DFT results

With HSE06+D3, we obtain for C4Cl3CoO4Si (R3) a volumetric mass density of 1.952 g cm⁻³, a mean distance to the closest neighbouring atom of 1.469 angstrom, a lattice parameter a of 10.02 angstrom, a length of lattice vector c of 8.971 angstrom and a Si-site bond length averaged over the 4 nearest neighbours of 2.105 angstrom.
With r2SCAN meta-GGA, we obtain for Ca2Ge (Fm-3m) a volumetric mass density of 2.741 g cm⁻³, a mean distance to the closest neighbouring atom of 3.109 angstrom, a lattice parameter a of 7.180 angstrom and a Ca-site bond length averaged over the 4 nearest neighbours of 3.109 angstrom.
Calculations on Te4Zr3 (R-3m) with rev-vdW-DF2 yield a volumetric mass density of 6.850 g cm⁻³, a mean distance to the closest neighbouring atom of 2.909 angstrom, a lattice parameter a of 3.879 angstrom, a length of lattice vector c of 43.77 angstrom and a Zr-site bond length averaged over the 6 nearest neighbours of 2.930 angstrom.
With HSE06+D3, we obtain for Bi4Sb2Se3 (P-3m1) a volumetric mass density of 8.100 g cm⁻³, a mean distance to the closest neighbouring atom of 2.957 angstrom, a lattice parameter a of 4.280 angstrom, a length of lattice vector c of 17.01 angstrom and a Sb-site bond length averaged over the 6 nearest neighbours of 3.136 angstrom.
With r2SCAN meta-GGA, we obtain for AsB3GaN3 (P3m1) a volumetric mass density of 4.938 g cm⁻³, a mean distance to the closest neighbouring atom of 1.687 angstrom, a lattice parameter a of 2.949 angstrom, a length of lattice vector c of 9.780 angstrom and a B-site bond distance averaged over the first neighbor shell of 1.719 angstrom.
With DFT (PBEsol), we obtain for Al3Fe2 (P-3m1) (remark: not the ground state) a volumetric mass density of 4.543 g cm⁻³, a mean distance to the closest neighbouring atom of 2.385 angstrom, a lattice parameter a of 4.081 angstrom, a length of lattice vector c of 4.882 angstrom and an Al-site bond distance averaged over the first neighbor shell of 2.648 angstrom.
With r2SCAN+D3(BJ), we obtain for C7H4F2Se (P21/m) a volumetric mass density of 1.811 g cm⁻³, a mean distance to the closest neighbouring atom of 1.234 angstrom, a lattice parameter a of 4.076 angstrom, a b of 12.78 angstrom, a length of lattice vector c of 7.250 angstrom and a β angle of the conventional unit cell of 95.03 degrees.
Calculations on GaPdMn2N (P4/mmm) with DFT (PBEsol) (remark: not the ground state) yield a volumetric mass density of 8.302 g cm⁻³, a mean distance to the closest neighbouring atom of 2.068 angstrom, a lattice parameter a of 3.680 angstrom, a length of lattice vector c of 4.432 angstrom and a Ga-site bond length averaged over the 2 nearest neighbours of 2.216 angstrom.
Calculations on Al4IrNi2Rh (Pmm2) with r2SCAN meta-GGA yield a volumetric mass density of 8.559 g cm⁻³, a mean distance to the closest neighbouring atom of 2.500 angstrom, a lattice parameter a of 2.911 angstrom, a b of 4.169 angstrom, a length of lattice vector c of 8.319 angstrom and a Rh-site bond length averaged over the 14 nearest neighbours of 2.725 angstrom.
Calculations on Ta2Nb3 (I4/mmm) with r2SCAN meta-GGA yield a volumetric mass density of 11.79 g cm⁻³, a mean distance to the closest neighbouring atom of 2.856 angstrom, a lattice parameter a of 3.307 angstrom, a length of lattice vector c of 16.50 angstrom and a Nb-site bond distance averaged over the first neighbor shell of 3.008 angstrom.
With r2SCAN meta-GGA, we obtain for SbSnV6 (Pm-3) a volumetric mass density of 7.615 g cm⁻³, a mean distance to the closest neighbouring atom of 2.508 angstrom, a lattice parameter a of 4.920 angstrom and a Sb-site bond length averaged over the 12 nearest neighbours of 2.743 angstrom.
Calculations on CuIr7 (Fm-3m) (-3% biaxial strain in the (001) plane) with r2SCAN meta-GGA yield a volumetric mass density of 21.55 g cm⁻³, a mean distance to the closest neighbouring atom of 2.623 angstrom, a smallest first-neighbour distance of copper of 2.623 angstrom, a maximum distance from Cu to its first-shell neighbors of 2.708 angstrom and a strain perpendicular to the (001) plane of 3.211 %.